Computed values

NaPAsI in Pmm2, constrained to the AgPAsI lattice | PBEsol | mean distance to the nearest neighbour: 2.511 Å | mean distance from the Na site to its 8 nearest neighbours: 3.022 Å
W2GeSi3 in Pm, +3% strain along the [001] axis, no transverse cell relaxation | r²SCAN | mean distance to the nearest neighbour: 2.611 Å | shortest distance from Si to its first shell of neighbours: 2.572 Å | longest distance from Si to its first shell of neighbours: 2.788 Å
TiNbHf2O8 in P-42m, +1.6% strain along the [001] axis, no transverse cell relaxation | PBE | mean distance to the nearest neighbour: 1.983 Å | shortest distance from Nb to its first shell of neighbours: 2.028 Å | longest distance from Nb to its first shell of neighbours: 2.028 Å
CuZr in Cm, +3% biaxial strain in the (010) plane, other dimensions held | PBE | mean distance to the nearest neighbour: 2.686 Å | shortest distance from Cu to its first shell of neighbours: 2.592 Å | longest distance from Cu to its first shell of neighbours: 3.368 Å
AgInBi2 in Immm, +2% biaxial strain in the (001) plane, other dimensions held | PBE | mean distance to the nearest neighbour: 3.054 Å | shortest distance from Bi to its first shell of neighbours: 3.116 Å | longest distance from Bi to its first shell of neighbours: 3.611 Å
Ag8YCs in C2/m, constrained to the CsYZn8 lattice | PBE | mean distance to the nearest neighbour: 2.881 Å | mean distance from the Ag site to its first shell of neighbours: 3.035 Å
Ni2Cu3 in C2/m, -4.5% biaxial strain in the (001) plane, other dimensions held | r²SCAN | mean distance to the nearest neighbour: 2.384 Å | shortest distance from Cu to its first shell of neighbours: 2.387 Å | longest distance from Cu to its first shell of neighbours: 2.502 Å
In4Ag4Se7S in R3m, constrained to the Ag4Bi4Se7S lattice | PBEsol | mean distance to the nearest neighbour: 2.808 Å | mean distance from the In site to its 6 nearest neighbours: 2.858 Å
MnS in Cmc21, +1.5% shear strain between [100] and [010] | PBEsol | mean distance to the nearest neighbour: 2.315 Å | shortest distance from S to its first shell of neighbours: 2.315 Å | longest distance from S to its first shell of neighbours: 2.333 Å
monoclinic zirconia, strained +2.4% in shear between [010] and [001] | PBE | mean distance to the nearest neighbour: 2.092 Å | shortest distance from Zr to its first shell of neighbours: 2.056 Å | longest distance from Zr to its first shell of neighbours: 2.338 Å
C15 Mo2Zr, biaxially strained by +1.6% in the (001) plane, cell otherwise fixed | r²SCAN | mean distance to the nearest neighbour: 2.856 Å | shortest distance from Mo to its first shell of neighbours: 2.706 Å | longest distance from Mo to its first shell of neighbours: 2.727 Å
NiCoMn in P3m1, biaxially strained by +3% in the (0001) plane, cell otherwise fixed | PBEsol | mean distance to the nearest neighbour: 2.422 Å | shortest distance from Co to its first shell of neighbours: 2.394 Å | longest distance from Co to its first shell of neighbours: 2.515 Å
Ni3Al4 in R-3m, +4.5% shear strain between [0001] and [1-100] | PBEsol | mean distance to the nearest neighbour: 2.396 Å | shortest distance from Ni to its first shell of neighbours: 2.385 Å | longest distance from Ni to its first shell of neighbours: 2.739 Å
AuNaClBr in R3m, constrained to the NaAgClBr lattice | PBE | mean distance to the nearest neighbour: 2.784 Å | mean distance from the Au site to its 6 nearest neighbours: 2.871 Å
NiPtFeMn in Pmmm, biaxially strained by +2.4% in the (001) plane, cell otherwise fixed | LDA | mean distance to the nearest neighbour: 2.589 Å | shortest distance from Pt to its first shell of neighbours: 2.589 Å | longest distance from Pt to its first shell of neighbours: 2.599 Å
AlMn2As3 in P-6m2, constrained to the Sc2AlAs3 lattice | PBEsol | mean distance to the nearest neighbour: 2.679 Å | mean distance from the Mn site to its 6 nearest neighbours: 2.655 Å
GaAl2In3Se6, atomically thin sheet, isotropic in-plane strain of +0.75% | PBEsol | mean distance to the nearest neighbour: 2.550 Å | height between the outermost atoms: 5.093 Å | shortest distance from Ga to its first shell of neighbours: 2.538 Å | longest distance from Ga to its first shell of neighbours: 2.625 Å
LaY in R3m, -1.5% biaxial strain in the (0001) plane, other dimensions held | r²SCAN | mean distance to the nearest neighbour: 3.597 Å | shortest distance from La to its first shell of neighbours: 3.608 Å | longest distance from La to its first shell of neighbours: 3.743 Å
MgRhGe3 in I4mm, on the lattice of LaRhGe3 | PBEsol | mean distance to the nearest neighbour: 2.549 Å | mean distance from the Mg site to its 17 nearest neighbours: 3.357 Å
Ti2N2O in Cmc21, biaxially strained by +1.5% in the (010) plane, cell otherwise fixed | PBEsol | mean distance to the nearest neighbour: 1.857 Å | shortest distance from O to its first shell of neighbours: 1.827 Å | longest distance from O to its first shell of neighbours: 1.827 Å
Mo2Se3Te in P3m1, biaxially strained by -3% in the (0001) plane, cell otherwise fixed | PBE+D3(BJ) | mean distance to the nearest neighbour: 2.543 Å | shortest distance from Mo to its first shell of neighbours: 2.507 Å | longest distance from Mo to its first shell of neighbours: 2.691 Å
L21 InAu2Yb, biaxially strained by +1.5% in the (111) plane, cell otherwise fixed | PBEsol | mean distance to the nearest neighbour: 2.950 Å | shortest distance from Au to its first shell of neighbours: 2.943 Å | longest distance from Au to its first shell of neighbours: 3.000 Å
SiGe3 in P3m1, biaxially strained by +1.5% in the (0001) plane, cell otherwise fixed | LDA | mean distance to the nearest neighbour: 2.417 Å | shortest distance from Ge to its first shell of neighbours: 2.383 Å | longest distance from Ge to its first shell of neighbours: 2.457 Å
Al2GaIn2Sb5 in Imm2, strained +1.5% in shear between [010] and [100] | PBE | mean distance to the nearest neighbour: 2.724 Å | shortest distance from In to its first shell of neighbours: 2.833 Å | longest distance from In to its first shell of neighbours: 2.864 Å